crystal; space group; case; functional; remark; result
bare Pt(111); -; "surface Pt atom (bonded to H and 9 Pt, and to Si of the adsorbate; 0.2 Å above the adsorbate-free surface's top heavy atom; one of 6 alike) beside reacted trisilylamine (split into H3NSi3 (on Pt) and 6 × H (on Pt)), coverage 0.94 per nm²"; r2SCAN on r2SCAN+rVV10 geometries; other products may be lower; "ground-state partial charge on Pt from Bader analysis -0.47 e; Bader charge of Pt with the core hole (hole charge included) -0.34 e"
Ta4N3; I4/mmm; Pt on Ta's site, vacancy-ordered rock-salt structure, the lowest of the inequivalent sites; r2SCAN meta-GGA; -; "Pt Bader charge -0.77 e; atomic magnetic moment of platinum 0 μB; V_rel 4.5 Å³; closest Pt-N contact 2.51 Å; closest Pt-Ta contact 2.60 Å"